Calculated properties

Formula, Case, Theory, Remark, E_HOMO of the slab's top half (vs. vacuum level) [eV], LUMO energy of the top half of the slab with respect to the vacuum level [eV]
"fluorinated bixbyite Y2O3(111), with 3.1 bridging F per nm²", lateral cell area of 1.94 nm², HSE06//r2SCAN+rVV10, -, -6.72, -1.59
"initially bare α-quartz SiO2(0001), closed by siloxane bridges, after replacing 2.8 O per nm² by 2 Cl each", 1.44 nm² cell, HSE06//r2SCAN+rVV10, "a rebuilt layer, which a real surface needn't reach", -9.10, -1.56
"HCl-dosed β-Si3N4(0001) with 6.0 nm⁻² OH and 6.0 nm⁻² NH, at HCl coverage 1.3 nm⁻²", lateral cell area of 1.50 nm², HSE06//r2SCAN+rVV10, "a rebuilt layer, which a real surface needn't reach; the starting surface has a lower form", -7.45, -1.36
formerly bare GaN(10-10) after exchanging 2.0 N per nm² for F at 3 F per N, lateral cell area of 0.99 nm², r2SCAN+rVV10, -, -8.32, -5.32
"hydroxylated MgO(111), with 13.1 bridging OH per nm², after replacing 1.1 OH per nm² by Br", 0.92 nm² cell, HSE06//r2SCAN+rVV10, -, -5.89, -0.94
"initially bare tetragonal SrTiO3(001), SrO-ended, after adsorbing 14.9 HF per nm²", 1.21 nm² cell, HSE06//r2SCAN+rVV10, "a rebuilt layer, which a real surface needn't reach", -7.59, -3.71
initially unpassivated InP(110) with oxygen adsorbed to an areal density of 12.2 atoms/nm², lateral cell area of 1.47 nm², r2SCAN+rVV10, "a rebuilt layer, which a real surface needn't reach; this method missed its lab check on level shifts", -5.96, -4.36